According to r2SCAN, Ti6IrSn2 (space group P-62m) has a nearest neighbours (Ti–Ir) of 2.53 Å and a nearest neighbours (Ti–Sn) of 2.87 Å. According to r2SCAN, Dy3Ga5 (space group Pnma) has a nearest neighbours (Ga–Ga) of 2.60 Å and a nearest neighbours (Dy–Ga) of 2.84 Å. According to r²SCAN+U+rVV10, F6Hg3Se2V (space group C2/m) has a nearest neighbours (V–F) of 1.84 Å and a nearest neighbours (Hg–Se) of 2.49 Å. According to r2SCAN, ZrMn6Ge6 (space group P6/mmm) has a nearest neighbours (Mn–Ge) of 2.51 Å, a nearest neighbours (Ge–Ge) of 2.62 Å and a nearest neighbours (Zr–Ge) of 2.76 Å. According to r2SCAN, AgLa4Rh (space group C2/c) has a nearest neighbours (La–Rh) of 2.79 Å and a nearest neighbours (La–Ag) of 3.24 Å. At the r2SCAN level, GaHf4S8 (space group F-43m) shows a nearest neighbours (Ga–S) of 2.36 Å and a nearest neighbours (Hf–S) of 2.52 Å. At the r2SCAN level, Cu9Si2Y (space group I41/amd) shows a nearest neighbours (Cu–Si) of 2.39 Å and a nearest neighbours (Y–Cu) of 3.09 Å. At the r²SCAN+rVV10 level, Zr(SO4)2·4H2O (space group Fddd) shows a nearest neighbours (H–O) of 0.98 Å, a nearest neighbours (S–O) of 1.47 Å and a nearest neighbours (Zr–O) of 2.18 Å.